Calculated properties

crystal	system	theory	remark	log10(rate on oxidised TiN / rate on SiO2) at 250 °C
TiN(111) having a complete layer of O at the next N positions with H on one O in three, as against amorphous SiO2 with 4.1 OH/nm²	initial uptake of MoCl5 after the inhibitor bis(dimethylamino)dimethylsilane (100 Pa; a full layer wherever it stays), precursor at 10 Pa	transition-state theory on optB88-vdW//r²SCAN+rVV10 (no better than guessing on published processes)	r2SCAN+rVV10 missed its lab check on sticking probabilities; first steps on ideal surfaces, not a film's selectivity; one patch of a glass that a learned potential made; the slab has a lower form; this approach missed its lab check on selectivity; uptake on oxidised TiN is rough	6.6